DFT (PBEsol) gives NaInTe2 (No. 122) a bulk modulus of 20 GPa.
PET-OMat-S+D3(BJ) (machine-learned potential) gives Mg4AsPN6 (No. 8) a bulk modulus of 144 GPa.
PET-OMAD-S (machine-learned potential) gives TaSn (No. 198) a bulk modulus of 152 GPa.
MACE-MPA-0 (machine-learned potential) predicts that DyPtSi3 (I4mm) has a bulk modulus of 133 GPa.
PET-OMAD-S (machine-learned potential) gives YWN3 (No. 11) a bulk modulus of 86 GPa.
MACE-MPA-0+D3(BJ) (machine-learned potential) gives Sr3CaS4 (P4/mmm) a bulk modulus of 56 GPa.
DFT (PBEsol) gives Cd2SnSiAs4 (I-4) a bulk modulus of 60 GPa.
MACE-MPA-0 (machine-learned potential) predicts that RbZnP (No. 194) has a bulk modulus of 34 GPa.